Simulation summary

Task: estimate the r2SCAN result for an O atom (bonded to 1 In and 2 Ga; 3.72 Å from the defect) at an O vacancy (charge +2; the missing O was bonded to 1 In, 1 Ga and 1 Zn; nearest metals Zn at 2.3 Å, In at 3.3 Å, Ga at 3.3 Å and In at 3.6 Å) in low-density amorphous InGaZnO4 (4.75 g/cm³) (remark: not checked against measurements; a learned potential made the glass; without the cell's charged background, about 0.2 eV higher per unit of positive charge; with the core hole its sign may differ).
Answer: O 1s binding energy shift in the initial-state approximation, relative to the O mean in the pristine film -0.32 eV and initial-state ΔBE(O 1s) vs. the same atom without the defect -0.40 eV